Computed values

Crystal; Symmetry; Functional; Formation energy [eV atom⁻¹]
FeCo3CuAl3; R-3m; r2SCAN; -0.4